Computed values

| Crystal | Symmetry | System | Method | Remark | Result |
|---|---|---|---|---|---|
| ordered Zr0.5Ti1.5Mn | P4/mmm | - | MACE-MPA-0 (machine-learned potential) | - | shear modulus (VRH average) 44.80 GPa; Young's modulus (Voigt–Reuss–Hill average) 120.1 GPa; C11 236.4 GPa; C12 83.28 GPa; C13 85.93 GPa; C33 160.9 GPa |
| (11-20) CdGa2HfO6 surface | P-3m1 | 3.4 Å film | r²SCAN+D3(BJ)-ATM | - | surface energy per unit area 0.8 J/m2 |
| AsSeCl | C2/m | neutral Se vacancy, 36-atom cell, from the pure elements | HSE06+D3(BJ) | doubtful: it includes the strain energy of another functional's geometry | E_f 1.1 eV |
| (010) ordered Mg0.75Zn0.25O surface | Cm | 8.2 Å film | r²SCAN+D3(BJ) | - | surface energy per unit area 1.7 J/m2 |